First-principles data

* D022 Al₃Nb in I4/mmm, substitutional Ag on the Al site (Ag_Al) (site 1 of 2), 1 out of 27: r2SCAN+SOC DOS within ~0.4 eV of EF 0.258 states/eV per atom
* Co₂Ge₃O₈(1 1 0) surface in C2/m, 14.7 Å thick film: PBEsol ionization potential (IP) 5.55 eV
* Y4ZnPdAu2Al8 in Cm: PET-MAD-S 1.6 (machine-learned potential) formation enthalpy -0.70 eV/atom
* Al₃NiRh₂ in P4/mmm: r2SCAN atomic volume 12.7 Å³/atom
* PdS(1 0 1) surface in P4₂/mmc, 6.0 Å thick film: PBEsol+DMFT largest long-lived d-shell local moment in the paramagnetic state 0.042 μB, largest instantaneous d-shell moment m_inst 0.881 μB, quasiparticle mass enhancement factor m*/mb 1.064
* BaAlSnH in P3m1, (11-20) surface, 4.6 Å film: mTASK electron affinity χ 2.29 eV
* CaRh2Si2 in I4/mmm, Al substituting for Si, 1 in 10: r2SCAN a-axis lattice constant 4.092 angstrom, cell parameter along the c axis 10.02 angstrom, mean dopant–neighbour distance over the 5 closest atoms 2.475 angstrom, volumetric strain based on volume per atom 1.088 %
* PdCo₅ in P4/mmm, substitutional Cu on the Co site (Cu_Co) (site 3 of 3), Cu doping level: 20%: PBEsol a-axis lattice constant 2.578 angstrom, cell parameter along the c axis 10.25 angstrom, mean dopant–neighbour distance over the 12 closest atoms 2.523 angstrom, volumetric strain based on volume per atom 1.371 %
* PbSe₂(1 0 0) surface in I4/mcm, 6.4 Å thick film: HSE06 ionization potential (IP) 5.22 eV
* BiNa₂Fr, (010)-oriented slab, around 8 Å in thickness, indices relative to the ordered structure's axes: TASK electron affinity χ 0.77 eV
* Mn₂FeS₄ in Cm, neutral vacancy on the S sublattice (V_S) (site 2 of 3), 28 atoms per supercell: PBEsol DOS within ~0.4 eV of EF 0.722 states/eV per atom, spin polarization near EF -2.65 %, net spin magnetic moment per cell 0.914 μB, max. atomic spin moment ms 3.892 μB
* AuAg₃Se₂ in R32, substitutional Cd on the Au site (Cd_Au), 1 out of 4: HSE06 calculated HOMO-LUMO energy gap ΔEHL 0.000 eV
* RuCu4Al10 in I4/mmm, Ge substituting for Al (site 1 of 3), 1 in 20: r2SCAN a-axis lattice constant 4.048 angstrom, cell parameter along the c axis 29.21 angstrom, mean dopant–neighbour distance over the 4 closest atoms 2.474 angstrom, volumetric strain based on volume per atom -0.056 %
* SnNiSc(1 0 0) surface in Pnma, 9.9 Å thick film: HSE06 calculated energy gap 0.00 eV
* CuPd₆Fe₂(1 0 0) surface in Fmmm, 7.8 Å thick film: HSE06 work function Φ 4.68 eV
* Ga₃La(0 1 0) surface in C2/m, 10.6 Å thick film: r2SCAN+SOC (remark: doubtful: it includes the strain energy of another functional's geometry) γ_surf 1.01 J/m²
* Ga8TeSe3S4 in Cm, As substituting for Se (site 3 of 3), 16.7% As: MS-B86bl calculated max. energy gap near EF 1.122 eV, calculated HOMO-LUMO energy gap ΔEHL 0.000 eV
* triclinic CaGe₂O₅, substitutional H on the O site (H_O) (site 1 of 5), 1 out of 20: HSE06 calculated max. energy gap near EF 3.017 eV, calculated HOMO-LUMO energy gap ΔEHL 1.005 eV, net spin magnetic moment per cell 1 μB, max. atomic spin moment ms 0.161 μB
* BiIn in P4/nmm, substitutional Hf on the In site (Hf_In), 1 out of 16: r2SCAN (remark: doubtful) substitution energy 0.41 eV
* YRhBi2 in P4/nmm, (100) surface, 6.8 Å film: PBEsol DOS within ~0.2 eV of EF 0.506 states/eV per atom
* wurtzite-stannite HgCu₂SiS₄: GW (G0W0 from r2SCAN) calculated max. energy gap near EF 1.240 eV, calculated HOMO-LUMO energy gap ΔEHL 1.240 eV
* Ca₂Sr₅(0 0 1) surface in C2/c, 15.9 Å thick film: WC (remark: doubtful: it includes the strain energy of another functional's geometry) γ_surf 0.69 J/m²
* V₂TaHfGe₂ in Cmcm: BEEF-vdW DOS within ~0.4 eV of EF 0.482 states/eV per atom
* CdScCsCl₆ in P312: PET-OMat-S (machine-learned potential) (remark: without LO-TO splitting) highest-frequency Γ mode without LO–TO splitting 292 1/cm
* Pt2CuZn in P4/mmm, neutral Zn-on-Pt antisite, 32-atom cell, from the pure elements: vdW-DF-cx (remark: doubtful: it includes the strain energy of another functional's geometry) formation energy -0.28 eV
* MnGeSe4 in P2/m, sheet, 2 layers: r2SCAN+rVV10 magnetic moment per atom 0.46 μB per atom
* Au₂Rh₇La₃ in C2/m, neutral vacancy on the Au sublattice (V_Au), 36-atom cell, μi = μi(pure element): PBEsol formation energy 1.57 eV
* IrFe₂(0 0 1) surface in C2/m, 17.5 Å thick film: PBEsol DOS within ~0.2 eV of EF 1.224 states/eV per atom, spin polarization near EF 6.55 %, max. atomic spin moment ms 2.523 μB
* AlAg₂Mn₂S₆(1 1 0) surface in C2/m, 9.7 Å thick film: LDA magnetic moment per atom 0.51 μB per atom
* Al₂ZnCu₃ in Imma: PET-OMAD-S (machine-learned potential) formation enthalpy -0.17 eV/atom
* SnInPd₃(1 0 0) surface in C2/m, 4.9 Å thick film: r2SCAN γ_surf 0.90 J/m²
* Sn₂Ir₂Ba(1 0 0) surface in P4/nmm, 9.1 Å thick film: optB88-vdW DOS within ~0.2 eV of EF 0.591 states/eV per atom